First-principles data

Q: What does r2SCAN+U give for CoTi4(PO4)6 [R-3] (at 300 K)?
A: The lattice thermal conductivity κL in the a direction is 2.8 W/(m·K), the lattice contribution to the b-axis thermal conductivity is 2.8 W/(m·K) and the κ_lat (c axis) is 2.3 W/(m·K).

Q: What does r2SCAN and PBEsol+U give for BiRuO₄ [Pc]?
A: The C44 is 108 GPa, the C55 is 49.1 GPa, the C66 is 28.8 GPa, the C15 is 24.3 GPa, the C25 is -15.0 GPa and the C35 is 25.5 GPa.